- InGaSbAlAs4 (space group I-4): PBEsol+D3(BJ) (remark: doubtful: it includes the strain energy of another functional's geometry) ΔH_mix relative to InGa2AlAs4 (I-4) and InSb2AlAs4 (I-4) 39.28 meV per atom